First-principles data

1. ScAlGa (space group I4/mmm): r2SCAN+rVV10 (remark: doubtful: it includes the strain energy of another functional's geometry) ΔE_f -0.59 eV per atom